Calculated properties

We ran r2SCAN on HSE06 geometries on the hydrogen interstitial paired with a sodium-on-magnesium substitution in magnesium monoxide [Fm-3m] (charge -1, spin 1/2, about C3v symmetry, nucleus: Mg with 6 O at 1.98 to 2.12 Å, 3.53 Å from the atom with the most spin, mean of 3 alike) (remark: this charge is never the stable one; the isotropic part lacks core polarization) and found that its isotropic part of the ²⁵Mg hyperfine tensor is -1.04 MHz and its axial component b of the ²⁵Mg hyperfine tensor (A∥ = A_iso + 2b) is -0.19 MHz.